Calculated properties

RPBE predicts that a near-interface Ge dangling bond backed by three Ge, SiO2 on Ge(001) (0.7 Å into the Ge from interface 1, total charge 0, reaction: Ge• + NH3 → Ge-NH2 + H) (remark: one path at one site in one model; the released atom ends up bonded, not free; the bonds that change differ from those named; not checked against measurements) has a ΔE_TS vs. DB⁰ + NH3(g) of 2.44 eV.